Computed values

Formula	Space group	System	Functional	Remark	Result
isolated neutral Ti–W atom pair	-	zero of energy at infinitely separated atoms, lowest electronic state obtained	scalar-relativistic ωB97M-V	not checked against measurements	interaction energy (0.7 Å apart) 640.9 eV; interaction energy (0.8 Å apart) 366.6 eV; interaction energy (0.9 Å apart) 213.0 eV
gallium mononitride (GaN)	-	platinum at an interstitial site (Ptᵢ), charge +2, atom: Ga with 3 N at 1.86 to 2.08 Å and 1 Pt at 2.32 Å, 2.3 Å from the defect	r2SCAN ΔSCF	such values missed their lab check, which had only other elements	core-level Ga 2p binding-energy shift (relative to the perfect crystal) 1.39 eV; initial-state part of the Ga 2p shift (relative to the perfect crystal) 1.68 eV; final-state (screening) part of the Ga 2p shift (relative to the perfect crystal) -0.29 eV
Si₃N₄ (amorphous, 4.3 NH₂ + 4.3 NH per nm²)	-	Cl atom (bonded to Al; accepting 2 H bonds from N) of intact adsorbed AlMe2Cl, at a coverage of 0.86/nm²	PBEsol ΔSCF on r2SCAN+rVV10 geometries	not checked against measurements; one small patch, and a learned potential made the glass; the surface is metastable, as it has a lower form	core-level Cl 2p3/2 binding-energy shift (relative to Cl bonded to Al in gaseous AlMe2Cl) -2.60 eV
Br in place of one Ir atom in the top plane of the stepped Ir(211) surface	-	Br relaxes off the site	BEEF-vdW on rescaled rev-vdW-DF2 geometries	the same calculation in rev-vdW-DF2 missed its lab check on pure metals	substitution energy (Br taken from gaseous HBr minus ½ H2, Ir returned to solid Ir) -1.21 eV; segregation energy (from the like site 4.6 Å deep, negative if this site is favored) -6.18 eV
ruthenium monosilicide (RuSi)	Pm-3m	(211) surface plane	r2SCAN+rVV10//rev-vdW-DF2	not checked against measurements	work function 4.69 eV
*Si₃H₈ → *SiH₃SiH₂ + *SiH₃ on the Si-terminated (112) facet of tetragonal-phase MoSi₂	-	-	rev-vdW-DF2	this method missed its lab check	activation barrier from the adsorbed reactant 0.53 eV; energy of the transition state relative to the gas-phase reactant -0.02 eV
O interstitial in amorphous In-Ga-Zn-O (In:Ga:Zn = 10:1:1)	-	-	hybrid DFT (HSE06)	a learned potential made the glass; not checked against measurements, and a related check on crystals missed	standard deviation over sites of the transition level (0/-2) 0.17 eV; standard deviation over sites of the transition level above valence band (0/-2) 0.16 eV
ion-pair production in the gas phase (e + Co(CO)₂(NO)(PH₃) → CO⁺ + Co(CO)(NO)(PH₃)⁻ + e)	-	-	r2SCAN-D4//ωB97X-D3(BJ)	not checked against measurements	thermochemical threshold energy at 0 K 14.47 eV
ferromagnetic Co(0001) slab with one Ag-for-Co substitution 4.0 Å below the surface	-	-	RPBE on rescaled rev-vdW-DF2 geometries	the same calculation in rev-vdW-DF2 missed its lab check on pure metals	substitution energy (Ag taken from solid Ag, Co returned to ferromagnetic solid Co) 1.59 eV
alpha-quartz silicon(IV) oxide	P3₂21	sulfur-on-oxygen substitution paired with a missing oxygen atom (S(O)–v(O)), N↑ − N↓ equivalent to 1 μB at q = +1 and 0 μB at q = 0, higher-lying local minimum at q = 0	DD-r2SCAN	one charge is never the lowest (negative U); such values missed their lab check	relaxation energy (charge +1, from the geometry of charge 0) 1.51 eV; Huang Rhys factor (charge +1, from the geometry of charge 0) 35; effective phonon energy (charge +1, along the +1/0 configuration coordinate) 36 meV; relaxation energy (charge 0, from the geometry of charge +1) 1.56 eV; Huang Rhys factor (charge 0, from the geometry of charge +1) 34; effective phonon energy (charge 0, along the +1/0 configuration coordinate) 39 meV
bond-breaking step that turns adsorbed CH₃C(C)CH₂ into adsorbed CH₃C(C)CH plus hydrogen adatom on Al/Ni-terminated NiAl(110)	-	-	harmonic transition-state theory on RPBE//rev-vdW-DF2	-	log10 of the forward rate constant in s⁻¹ (200 °C) 1.2; log10 of the forward rate constant in s⁻¹ (300 °C) 3.3; log10 of the forward rate constant in s⁻¹ (400 °C) 4.7; log10 of the backward rate constant in s⁻¹ (300 °C, per site at unit coverages) 5.2
elemental ruthenium (Ru)	P6₃/mmc	freestanding NW (wire axis ∥ [10-10], D = 0.94 nm), 24 atoms per period	RPBE on rescaled r2SCAN geometries	not checked against measurements	excess energy over the bulk crystal (0 K) 1.064 eV/atom; excess energy per nominal surface area (0 K) 2.90 J/m²
a-Al₂O₃ (7.2 OH/nm²)	-	O atom (bonded to C, and to Al of the surface) of intact adsorbed butanal, at a coverage of 0.90/nm²	r2SCAN on r2SCAN+rVV10 geometries	one small patch, and a learned potential made the glass; the surface is metastable, as it has a lower form; less sure, as electrons probably drifted into a level that the hole pulls down	Bader charge of O (with the core hole, counting its charge) -0.74 e; adsorbate's gain of Bader electrons with the core hole (which overstates the charge transfer) 0.26
bimolecular surface reaction of AlH₃Cl and MoOCl₃ adsorbates to MoHOCl₃ and AlH₂Cl adsorbates on the (110) face of molybdenum	-	-	r2SCAN+rVV10//rev-vdW-DF2	this method puts whole depositions too far uphill; a bond is so stretched that an adsorbate may be little more than its pieces	reaction energy (each species adsorbed separately) 0.04 eV
single aluminum atom adsorbed on a suspended GaSe monolayer	-	-	hybrid DFT (HSE06)	such sites, shapes and spins missed their lab check	height of the Al atom above the sheet's outer atomic plane (charge +1) 1.98 Å; Bader charge of the Al atom (charge +1) 0.79 e; net spin moment (charge 0) 1 μB; distance from the Al atom to its nearest neighbour, Se (charge 0) 2.83 Å; height of the Al atom above the sheet's outer atomic plane (charge 0) 1.99 Å; Bader charge of the Al atom (charge 0) 0.69 e
V_O with 2 added H near the a-HfO₂/a-InGaZnO₄ interface	-	d_int = 2.4 Å (in a-InGaZnO₄, from interface #1)	hybrid DFT (HSE06)	one site in one model; the passivant doesn't stay bonded at the defect	net spin moment (charge state +4) 0.00 μB